First-principles data

Compound; Symmetry; Case; Functional; Result
magnesium aluminate spinel; -; Ru at the Mg position; HSE06; "nearest-neighbour Ru–O distance, charge state 0 2.06 Å; Δr(Ru) from the lattice site, q = 0 0.00 Å; nearest-neighbour Ru–O distance, charge state -1 2.12 Å; Δr(Ru) from the lattice site, q = -1 0.01 Å"
rhombohedral BaTiO3; R3m; interstitial Ru; HSE06; "nearest-neighbour Ru–O distance, charge state +6 1.71 Å; nearest-neighbour Ru–O distance, charge state +5 1.76 Å; nearest-neighbour Ru–O distance, charge state +4 1.89 Å; nearest-neighbour Ru–O distance, charge state +3 1.92 Å; nearest-neighbour Ru–O distance, charge state +2 2.02 Å; nearest-neighbour Ru–O distance, charge state +1 2.05 Å"